Calculated properties

According to HSE06+D3(BJ), orthorhombic CuTe (remark: without LO-TO splitting) has a maximum zone-center phonon frequency (no LO-TO splitting) of 220 cm⁻¹. According to rev-vdW-DF2, tetragonal Ag2WTe4 in I-42m (remark: without LO-TO splitting) has a maximum zone-center phonon frequency (no LO-TO splitting) of 219 cm⁻¹. At the PET-OMat-S (machine-learned potential) level, Sn4Zn2SeTe5 in P3m1 (remark: without LO-TO splitting) shows a maximum zone-center phonon frequency (no LO-TO splitting) of 152 cm⁻¹. According to r²SCAN+rVV10, Tl2ICl in Amm2 (+0.5% biaxial strain in the (001) plane) (remark: without LO-TO splitting) has a maximum zone-center phonon frequency (no LO-TO splitting) of 107 cm⁻¹. At the GGA-PBEsol level, cubic HfPtSi in F-43m (remark: without LO-TO splitting) shows a maximum zone-center phonon frequency (no LO-TO splitting) of 262 cm⁻¹. According to EAM (force field), tetragonal Ni7Al in I4/mmm ((100) in-plane biaxial strain of +1.5%) (remark: without LO-TO splitting) has a maximum zone-center phonon frequency (no LO-TO splitting) of 366 cm⁻¹. According to GGA-PBEsol, rhombohedral Ga7As4Sb3 in R3m (2 GPa) (remark: without LO-TO splitting) has a maximum zone-center phonon frequency (no LO-TO splitting) of 263 cm⁻¹. At the HSE06 hybrid DFT level, orthorhombic HfSn2 in Cmcm (remark: without LO-TO splitting) shows a maximum zone-center phonon frequency (no LO-TO splitting) of 181 cm⁻¹. At the r2SCAN meta-GGA level, cubic MnNi3S4 in P-43m (remark: without LO-TO splitting) shows a maximum zone-center phonon frequency (no LO-TO splitting) of 434 cm⁻¹. At the r2SCAN meta-GGA level, rhombohedral ordered Ba0.5Sr0.5HfO3 in R3 (5 GPa) (remark: without LO-TO splitting) shows a maximum zone-center phonon frequency (no LO-TO splitting) of 701 cm⁻¹. At the HSE06 hybrid DFT level, rhombohedral BaRh2Si in R-3m (remark: without LO-TO splitting) shows a maximum zone-center phonon frequency (no LO-TO splitting) of 313 cm⁻¹. According to GGA-PBEsol, orthorhombic TaCo3 in Pmmn (remark: without LO-TO splitting) has a maximum zone-center phonon frequency (no LO-TO splitting) of 279 cm⁻¹. At the HSE06 hybrid DFT level, Ba4O3 in P-43m (+3.6% biaxial strain in the (111) plane) (remark: without LO-TO splitting) shows a maximum zone-center phonon frequency (no LO-TO splitting) of 319 cm⁻¹. According to r2SCAN meta-GGA, trigonal SrMgO2 in P3121 (remark: without LO-TO splitting) has a maximum zone-center phonon frequency (no LO-TO splitting) of 660 cm⁻¹. At the GGA-PBEsol level, tetragonal W3Fe5 in P4/mmm (1.5 GPa) (remark: without LO-TO splitting) shows a maximum zone-center phonon frequency (no LO-TO splitting) of 279 cm⁻¹. According to GGA-PBEsol, tetragonal In2Ga3AlP6 in P-4m2 (remark: without LO-TO splitting) has a maximum zone-center phonon frequency (no LO-TO splitting) of 438 cm⁻¹. According to r2SCAN meta-GGA, trigonal YTiZr in P3m1 (fixed YScZr cell) (remark: without LO-TO splitting) has a maximum zone-center phonon frequency (no LO-TO splitting) of 187 cm⁻¹. According to PET-OMat-S (machine-learned potential), tetragonal Zr2TaRh in P4/mmm (remark: without LO-TO splitting) has a maximum zone-center phonon frequency (no LO-TO splitting) of 196 cm⁻¹. At the MACE-MPA-0 (machine-learned potential) level, tetragonal MgCu2GeTe4 in I-42m ((001) in-plane biaxial strain of +4.5%) (remark: without LO-TO splitting) shows a maximum zone-center phonon frequency (no LO-TO splitting) of 206 cm⁻¹. At the r2SCAN meta-GGA level, tetragonal ordered MgSi0.5Ge0.5Bi2 in I-4 (fixed Mg2SiGeSb4 cell) (remark: without LO-TO splitting) shows a maximum zone-center phonon frequency (no LO-TO splitting) of 331 cm⁻¹. According to GGA-PBEsol, cubic V7Rh in Im-3m (remark: without LO-TO splitting) has a maximum zone-center phonon frequency (no LO-TO splitting) of 300 cm⁻¹. At the PET-OMAD-S (machine-learned potential) level, tetragonal Hg5Cu in P4/mmm (remark: without LO-TO splitting) shows a maximum zone-center phonon frequency (no LO-TO splitting) of 146 cm⁻¹. At the HSE06 hybrid DFT level, monoclinic In4AlGaP2As4 in Cm ((001) in-plane biaxial strain of +1.5%) (remark: without LO-TO splitting) shows a maximum zone-center phonon frequency (no LO-TO splitting) of 348 cm⁻¹. According to PET-OMat-S (machine-learned potential), tetragonal Ni6GeAs in P4/mmm (remark: without LO-TO splitting) has a maximum zone-center phonon frequency (no LO-TO splitting) of 279 cm⁻¹. According to r²SCAN+D3(BJ), hexagonal ordered GaTe0.5S0.5 in P63mc (4 GPa) (remark: without LO-TO splitting) has a maximum zone-center phonon frequency (no LO-TO splitting) of 334 cm⁻¹. According to MACE-MPA-0 (machine-learned potential), rhombohedral GeSi8C in R3m (remark: without LO-TO splitting) has a maximum zone-center phonon frequency (no LO-TO splitting) of 624 cm⁻¹. At the rVV10 level, monoclinic Ge3S5Se in Cm (remark: without LO-TO splitting) shows a maximum zone-center phonon frequency (no LO-TO splitting) of 350 cm⁻¹. According to GGA-PBEsol, orthorhombic GaBPSb in I212121 (remark: without LO-TO splitting) has a maximum zone-center phonon frequency (no LO-TO splitting) of 626 cm⁻¹. At the r2SCAN meta-GGA level, AlGaAsSb in R3m (remark: without LO-TO splitting) shows a maximum zone-center phonon frequency (no LO-TO splitting) of 361 cm⁻¹. At the rVV10 level, BiAlSb2S6 in R3m (remark: without LO-TO splitting) shows a maximum zone-center phonon frequency (no LO-TO splitting) of 336 cm⁻¹. At the GGA-PBEsol level, monoclinic K2SrCd2S4 in C2/m (remark: without LO-TO splitting) shows a maximum zone-center phonon frequency (no LO-TO splitting) of 297 cm⁻¹. At the rVV10 level, rhombohedral SnBi2Se2Te2 in R3m (remark: without LO-TO splitting) shows a maximum zone-center phonon frequency (no LO-TO splitting) of 155 cm⁻¹.